Computed values

Compound & Symmetry & Case & Theory & Remark & Top optical phonon [cm⁻¹] \\
\hline
RuV2Ti & Immm & - & PET-MAD-S 1.6 (machine-learned potential) & without LO-TO splitting & 321 \\
Al2Ag2Mg & C2/m & - & r²SCAN & without LO-TO splitting & 342 \\
CGeSi4 & P3m1 & - & PBEsol & without LO-TO splitting & 729 \\
Cd3BiI3 & Pm & - & PET-OMat-S (machine-learned potential) & without LO-TO splitting & 153 \\
AgCsBr2 & R-3m & - & PBEsol & without LO-TO splitting & 121 \\
Ti2Ta3CN4 & P-6m2 & - & PET-OMat-S (machine-learned potential) & without LO-TO splitting & 629 \\
CaCl2 & P-3m1 & - & r²SCAN+D3(BJ) & without LO-TO splitting & 252 \\
OsFrF6 & R-3m & - & PBEsol & without LO-TO splitting & 663 \\
WPtBaO6 & P312 & - & PET-OMAD-S (machine-learned potential) & without LO-TO splitting & 737 \\
Al3Ir2Y & P6/mmm & - & PBEsol & without LO-TO splitting & 492 \\
GeTe2 & P21/c & at 6 GPa & rVV10 & without LO-TO splitting & 223 \\
Bi3Sr2 & Immm & at the lattice parameters of Ba2Bi3 & r²SCAN & without LO-TO splitting & 100 \\
Cu2Nb & Immm & at the lattice parameters of NbNi2 & PBEsol & without LO-TO splitting & 279 \\
SrHSCl & P63mc & - & PET-OMat-S (machine-learned potential) & without LO-TO splitting & 2647 \\
ZrSiN2O & Cc & - & PET-OMAD-S (machine-learned potential) & without LO-TO splitting & 1000 \\
SO2Cl2 & Fdd2 & 4 GPa & HSE06+D3 & doubtful: it relaxed to a cell whose proportions differ from the given one's by over 8%; without LO-TO splitting & 1428 \\
inverse perovskite SnSr3O & - & - & PET-OMat-S (machine-learned potential) & without LO-TO splitting & 223 \\
Ag4CaSb2 & R-3m & - & HSE06 & without LO-TO splitting & 168 \\
PtSi2 & Pnnm & - & optB88-vdW & without LO-TO splitting & 433 \\
WMoSi4C6 & P3m1 & - & r²SCAN & without LO-TO splitting & 817 \\
Al2GeS & I-42d & - & PBEsol & without LO-TO splitting & 388 \\
BiCu3S4 & P-43m & - & PBEsol & without LO-TO splitting & 300 \\
AlScCs2Te4 & C2 & +2% (001) biaxial strain & r²SCAN & without LO-TO splitting & 340 \\
MoPt2-type Pt2W & - & -0.75% axial strain in the [100] direction & r²SCAN & without LO-TO splitting & 188 \\
NiHf2 & I4/mcm & - & HSE06 & without LO-TO splitting & 208 \\
In5GaP4Sb2 & C222 & -0.5% uniaxial strain along [010] & MACE-MPA-0 (machine-learned potential) & without LO-TO splitting & 307 \\
ZnHg6S2Se5 & R3m & +3.38% shear, axes [0001] and [1-100] & PBEsol & without LO-TO splitting & 259 \\
PtV & Pm-3m & - & r²SCAN & without LO-TO splitting & 160 \\
Sn3CuBa & I4mm & -1% (100) biaxial strain & MACE-MPA-0 (machine-learned potential) & without LO-TO splitting & 170 \\
CdHgTe2 & P3m1 & at the lattice parameters of PbCdTe2 & rVV10 & without LO-TO splitting & 134 \\
CrMn2Ni & Fm-3m & - & MEAM (force field) & without LO-TO splitting & 271 \\
Al4InSb5 & Imm2 & - & PBEsol & without LO-TO splitting & 316 \\